Calculated properties

compound; system; method; remark; ¹⁷O quadrupole coupling constant (C_Q) [MHz]; electric field gradient asymmetry parameter
amorphous InGaZnO4 of low density (4.75 g/cm³); "O atom (bonded to 2 Ga and 1 Zn; 3.89 Å from the defect) at an O vacancy (charge +2; the missing O was bonded to 1 In, 1 Ga and 1 Zn; nearest metals In at 2.3 Å, Zn at 2.4 Å, Ga at 2.7 Å, Zn at 2.9 Å and Zn at 3.5 Å)"; r2SCAN meta-GGA; "such values missed their lab check; a learned potential made the glass; includes a lasting rearrangement of the glass; the sign means little, as η is near 1"; 4.29; 0.94